Computed values

[r²SCAN] Al₂Au₂SSe₃ (P1): volume = 21 Å³ per atom